Calculated properties

Within RPBE//r2SCAN+rVV10, H2 adsorbed on a full inhibitor layer of octylphosphonic acid (bound by OctPO3H2 → PC8H18O3* + ½ H2; 5.0 per nm²) on clean TiN(100) (1.78 nm² of surface per supercell) (remark: r2SCAN+rVV10 missed its lab check on layers' densities and losses) is found to have a molecular ΔE_ads (negative for binding) of 0.43 eV.
The reaction MoCl5 → MoCl4* + Cl* at a full inhibitor layer of butylphosphonic acid (bound by BuPO3H2 → PC4H10O3* + ½ H2; 5.2 per nm²) on bare cubic TaN(100), distorted (supercell area 1.54 nm², p_gas = 10 Pa) was studied in transition-state theory on rev-vdW-DF2//r2SCAN+rVV10 (remark: not checked against measurements; a structure isn't fully relaxed; each molecule is taken to wait as the bound ion; from a constrained structure, not a true saddle; its electronic state is in doubt; the adsorbed precursor is ionized, so this holds only at about one per cell; the final products' energy is unknown; the ideal slab's distortion is peculiar to this cell; with estimated vibrations), where its log10 of the net turnover frequency in s⁻¹ at 250 °C, neglecting competing reactions equals -46.4, its log10 of the net turnover frequency in s⁻¹ at 400 °C, neglecting competing reactions equals -35.7 and its log10 of the net turnover frequency in s⁻¹ at 550 °C, neglecting competing reactions equals -29.6.
(cyclopentadienyl)tris(dimethylamido)hafnium adsorbed on bare Ir(111) slab (1.02 nm² of surface per supercell) was studied in r2SCAN+rVV10 (remark: crowded by its periodic images; the adsorbed molecule has a nearly broken bond), where its molecular ΔE_ads (negative for binding) equals -3.95 eV.
Within transition-state theory on HSE06-D3(BJ)//r2SCAN+rVV10, the reaction O-H* + MoCl5 → O-MoCl4* + HCl on aminated monoclinic HfO2(001), with 3.8 bridging NH2 and 3.8 bridging OH per nm² (1.06 nm² cell, gas at 10 Pa) (remark: r2SCAN+rVV10 missed its lab check on sticking probabilities; the adsorbed molecule has a nearly broken bond; the slab has a lower form; with estimated vibrations) is found to have a log10 of the net turnover frequency in s⁻¹ at 150 °C, neglecting competing reactions of 4.2, a log10 of the net turnover frequency in s⁻¹ at 250 °C, neglecting competing reactions of 4.1, a log10 of the net turnover frequency in s⁻¹ at 350 °C, neglecting competing reactions of 4.1 and a log10 of the net turnover frequency in s⁻¹ at 450 °C, neglecting competing reactions of 4.1.
MoCl5 adsorbed on a full inhibitor layer of ethanol (bound by EtOH + OH* → C2H5O* + H2O; 4.7 per nm²), less one molecule per cell, on a-Ta2O5 with an OH site density of 4.7 sites/nm² (1.27 nm² of surface per supercell) was studied in transition-state theory on HSE06-D3(BJ)//r2SCAN+rVV10 (remark: not checked against measurements; it binds more strongly between the inhibitors; one patch of a glass that a learned potential made; rates may be too high at low temperature; the slab has a lower form; with estimated vibrations), where its log10[k_des,mol (s⁻¹)] at 250 °C equals 4.7, its log10[k_des,mol (s⁻¹)] at 400 °C equals 7.3 and its log10[k_des,mol (s⁻¹)] at 550 °C equals 8.9.
Aniline adsorbed on pristine Si–Co–Si trilayer-terminated CoSi2(111) (1.10 nm² of surface per supercell) was studied in r2SCAN+rVV10, where its shortest adsorbate–surface N–Si distance (N of the adsorbate, Si of the surface) equals 1.99 Å, its Δd_max(N–C)/d0 upon adsorption equals 5 % and its net Bader charge on the adsorbed molecule equals 0.00 e.
Within transition-state theory on optB88-vdW//r2SCAN+rVV10, MoCl5 adsorbed on hydroxylated hexagonal La2O3(0001), with 10.0 OH per nm² (1.20 nm² cell) (remark: not checked against measurements; includes a rearrangement of the surface; the slab has a lower form; the surface has many forms, and lower ones may exist) is found to have an Arrhenius desorption activation energy of the intact molecule at 250 °C of 4.09 eV, a log10[k_des,mol (s⁻¹)] at 150 °C of -29.9, a log10[k_des,mol (s⁻¹)] at 250 °C of -20.5, a log10[k_des,mol (s⁻¹)] at 350 °C of -14.2 and a log10[k_des,mol (s⁻¹)] at 450 °C of -9.7.
The reaction C6H11* + H2O → C6H12O + H* at a full inhibitor layer of 3-hexyne (bound by hexyne + H* → C6H11*; 2.7 per nm²) on model native oxide of Mo: a-MoO3, 4.1 OH nm⁻² (supercell area 1.46 nm², p_gas = 10 Pa) was studied in transition-state theory on r2SCAN+rVV10 (remark: this method missed its lab check on layers' densities and losses; a higher saddle may lie on the way; an unconfirmed saddle; one patch of a glass that a learned potential made; the loss may only thin the layer; with estimated vibrations), where its log10 of the net turnover frequency in s⁻¹ at 150 °C, neglecting competing reactions equals -10.5, its log10 of the net turnover frequency in s⁻¹ at 250 °C, neglecting competing reactions equals -8.2, its log10 of the net turnover frequency in s⁻¹ at 350 °C, neglecting competing reactions equals -6.7 and its log10 of the net turnover frequency in s⁻¹ at 450 °C, neglecting competing reactions equals -5.6.
RuO4 adsorbed on a full inhibitor layer of thiophene (bound by thiophene → C4H3S* + ½ H2; 4.7 per nm²), less one molecule per cell, on bare Cu(111) (1.48 nm² cell) was studied in optB88-vdW//r2SCAN+rVV10 (remark: not checked against measurements), where its molecular ΔE_ads (negative for binding) equals -2.75 eV.
Within transition-state theory on optB88-vdW//r2SCAN+rVV10, the reaction [C6H6N]* + Si(OH)(OtBu)3 → OH* + [C6H6N]Si(OtBu)3* (Si(OH)(OtBu)3 = tris(tert-butoxy)(hydroxy)silane) at a full inhibitor layer of aniline (bound by aniline → C6H6N* + ½ H2; 2.7 per nm²) on bare W(110) slab (supercell area 1.48 nm², p_gas = 10 Pa) (remark: not checked against measurements; an unconfirmed saddle; with estimated vibrations) is found to have an Arrhenius Ea of the reaction from the adsorbed state at 250 °C of 1.52 eV, a common logarithm of the forward reaction rate coefficient (per second, from the adsorbed state) at 250 °C of -3.1, a log10 kr (reverse reaction, kr in s⁻¹) at 250 °C of 1.3 and a log10 of forward reaction events per site per second at 250 °C, disregarding the reverse reaction of -7.1.
Within transition-state theory on optB88-vdW//r2SCAN+rVV10, the reaction Mo(CO)6 → Mo(CO)5* + CO* at a full inhibitor layer of N,N-dimethylaniline (bound by PhNMe2 → C8H10N* + ½ H2; 2.0 per nm²) on bare Mo(110) (1.54 nm² cell, gas at 10 Pa) (remark: not checked against measurements; from a constrained structure, not a true saddle; with estimated vibrations) is found to have an Arrhenius Ea of the reaction from the adsorbed state at 250 °C of 0.52 eV, a common logarithm of the forward reaction rate coefficient (per second, from the adsorbed state) at 250 °C of 4.0 and a log10 of the reaction probability at 250 °C of -6.7.
The reaction [C4H9S]* + AlEt3 → Et* + [C4H9S]AlEt2 (AlEt3 = triethylaluminium) at a full inhibitor layer of butanethiol (bound by BuSH → C4H9S* + ½ H2; 5.7 per nm²), less one molecule per cell, on bare Ru(0001) slab (1.57 nm² of surface per supercell) was studied in rev-vdW-DF2//r2SCAN+rVV10 (remark: not checked against measurements), where its reaction energy from the separated reactants to the adsorbed products equals 0.74 eV and its overall reaction energy, separated reactants to separated products equals 1.25 eV.
Within rev-vdW-DF2//r2SCAN+rVV10, tricarbonyl(trimethylenemethane)ruthenium adsorbed on a full inhibitor layer of ethanol (bound by EtOH + OH* → C2H5O* + H2O; 5.7 per nm²), less one molecule per cell, on model of the native oxide film on cobalt, wurtzite CoO(0001) with bridging OH at a surface density of 5.7 nm⁻² (1.40 nm² of surface per supercell) (remark: not checked against measurements; this method nearly closes the oxide's gap) is found to have a molecular ΔE_ads (negative for binding) of -0.29 eV.
The reaction [C9H21NO3Si]H* + Ru(EtCp)2 → [C9H21NO3Si]Ru(EtCp)* + EtCpH (Ru(EtCp)2 = bis(ethylcyclopentadienyl)ruthenium) at a full inhibitor layer of (3-aminopropyl)triethoxysilane (bound by APTES → SiC9H22NO3* + H*; 1.7 per nm²) on NH2/NH-terminated amorphous Si3N4 (4.3 NH2/nm², 4.3 NH/nm²) (supercell area 1.16 nm², p_gas = 10 Pa) was studied in transition-state theory on ωB97M-V//r2SCAN+rVV10 (remark: not checked against measurements; a spectator ligand has slipped on or left its metal; an unconfirmed saddle; its edge-sharing tetrahedra may be unusually reactive; one patch of a glass that a learned potential made; the reference layer relaxed to a lower form; the slab has a lower form; with estimated vibrations), where its common logarithm of the forward reaction rate coefficient (per second, from the adsorbed state) at 250 °C equals -27.5.
Dicarbonyl(cyclopentadienyl)cobalt adsorbed on bare Co(0001) (0.84 nm² cell) was studied in transition-state theory on optB88-vdW//r2SCAN+rVV10 (remark: not checked against measurements), where its Arrhenius desorption activation energy of the intact molecule at 250 °C equals 2.41 eV, its log10[k_des,mol (s⁻¹)] at 150 °C equals -9.9, its log10[k_des,mol (s⁻¹)] at 250 °C equals -4.4, its log10[k_des,mol (s⁻¹)] at 350 °C equals -0.7 and its log10[k_des,mol (s⁻¹)] at 450 °C equals 2.0.
The reaction MoH2(C5H5)* + H2 → MoH3(C5H5)* + H* (with that H on an atom that held the fragment) on amorphous Al2O3 with 7.2 OH per nm², carrying the product of O-H* + MoCp2H2 → O-MoH2(C5H5)* + CpH (1.11 nm² cell, gas at 10 Pa) was studied in transition-state theory on ωB97M-V//r2SCAN+rVV10 (remark: not checked against measurements; one patch of a glass that a learned potential made; the slab has a lower form), where its Arrhenius Ea of the reaction from the adsorbed state at 250 °C equals 1.17 eV, its common logarithm of the forward reaction rate coefficient (per second, from the adsorbed state) at 250 °C equals -1.0, its log10 kr (reverse reaction, kr in s⁻¹) at 250 °C equals 7.7 and its log10 of forward reaction events per site per second at 250 °C, disregarding the reverse reaction equals -8.2.
Within transition-state theory on r2SCAN+rVV10, the reaction O-H* + MoO2Br2 → O-MoO2Br* + HBr on disordered RuO2 layer on Ru(0001), with 3.8 OH per nm² (a model of ruthenium's native oxide) (supercell area 1.57 nm², p_gas = 10 Pa) (remark: this method missed its lab check on sticking probabilities; one patch of a glass that a learned potential made; the product isn't quite the equation's) is found to have a log10 kr (reverse reaction, kr in s⁻¹) at 250 °C of 12.0.
MoO2Cl2 adsorbed on Si0.5Ge0.5(100) with Si–Ge dimers each carrying OH on the Si and H on the Ge, the OH alternating sides along the row (supercell area 1.22 nm², p_gas = 10 Pa) was studied in transition-state theory on rev-vdW-DF2//r2SCAN+rVV10 (remark: not checked against measurements; a lower, reacted state exists; one random arrangement of the alloy), where its log10 of the equilibrium fractional coverage of the molecular (non-dissociated) precursor state at 250 °C, ignoring its reactions equals -7.2.
Within transition-state theory on optB88-vdW//r2SCAN+rVV10, the reaction Ru(tmm)(CO)3 → Ru(tmm)(CO)2* + CO (Ru(tmm)(CO)3 = tricarbonyl(trimethylenemethane)ruthenium) on H-terminated Si(110) (one H per top-layer Si atom) (supercell area 1.25 nm², p_gas = 10 Pa) (remark: r2SCAN+rVV10 missed its lab check on sticking probabilities) is found to have an Arrhenius Ea of the reaction from the adsorbed state at 250 °C of 1.67 eV, a common logarithm of the forward reaction rate coefficient (per second, from the adsorbed state) at 250 °C of -3.0, a log10 kr (reverse reaction, kr in s⁻¹) at 250 °C of 4.1 and a log10 of the reaction probability at 250 °C of -16.0.
Within RPBE//r2SCAN+rVV10, the reaction RuCp2 → C10H9Ru* + H* (by C-H scission; RuCp2 = bis(cyclopentadienyl)ruthenium) on bare NiSi(010), in the setting Pnma, whose b is the shortest axis (1.13 nm² cell) (remark: r2SCAN+rVV10 missed its lab check on barriers; a higher saddle may lie on the way; crowded by its periodic images; the adsorbed molecule has a nearly broken bond; the slab has a lower form) is found to have an activation barrier relative to the adsorbed state of 1.71 eV.
Within transition-state theory on HSE06-D3(BJ)//r2SCAN+rVV10, the reaction O-[C3H9Si]* + TiBr4 → O-TiBr3* + [C3H9Si]Br at a full inhibitor layer of (dimethylamino)trimethylsilane (bound by SiMe3(NMe2) + H* → SiC3H9* + C2H7N; 2.8 per nm²), less one molecule per cell, on a-SiO2 with an OH site density of 4.1 sites/nm² (supercell area 1.45 nm², p_gas = 10 Pa) (remark: not checked against measurements; one patch of a glass that a learned potential made; the slab has a lower form; with estimated vibrations) is found to have a common logarithm of the forward reaction rate coefficient (per second, from the adsorbed state) at 400 °C of -2.3.
The reaction Mo(PhEt)* + H2 → Mo(H2)* + PhEt on amorphous WO3 with 4.1 OH per nm² (a model of tungsten's native oxide), carrying the product of Mo(PhEt)2 → Mo(PhEt)* + PhEt (1.46 nm² cell, gas at 10 Pa) was studied in transition-state theory on optB88-vdW//r2SCAN+rVV10 (remark: not checked against measurements; a lower path may exist; from a constrained structure, not a true saddle; one patch of a glass that a learned potential made; the precursor's own reaction is doubtful; with estimated vibrations), where its Arrhenius Ea of the reaction from the adsorbed state at 250 °C equals 1.11 eV, its common logarithm of the forward reaction rate coefficient (per second, from the adsorbed state) at 250 °C equals 1.5 and its log10 of the reaction probability at 250 °C equals -11.2.
The reaction Hf(NMe2)4 → Hf(NMe2)3* + NMe2* (Hf(NMe2)4 = tetrakis(dimethylamido)hafnium) on bare TiC(100) (1.21 nm² cell) was studied in rev-vdW-DF2//r2SCAN+rVV10 (remark: r2SCAN+rVV10 missed its lab check on barriers; crowded by its periodic images), where its activation barrier relative to the adsorbed state equals 1.04 eV and its apparent activation energy relative to the separated reactants equals -1.27 eV.
Within transition-state theory on rev-vdW-DF2//r2SCAN+rVV10, the reaction MoO2Cl2 → MoOCl2* + O* at a full inhibitor layer of aniline (bound by aniline → C6H6N* + H*; 4.5 per nm²) on clean TiSi2(001) with the C54 structure (supercell area 1.57 nm², p_gas = 10 Pa) (remark: not checked against measurements; from a constrained structure, not a true saddle; the slab has a lower form; the top may be a constrained point on the way into the layer; with estimated vibrations) is found to have a common logarithm of the forward reaction rate coefficient (per second, from the adsorbed state) at 400 °C of 0.8.